Calculated properties

Na4Cr4PAs3 [Pmm2], +1.6% uniaxial strain along [001] by PBEsol -> maximum first-shell bond length around sodium 3.648 Å, strain averaged over the two transverse directions -0.403 %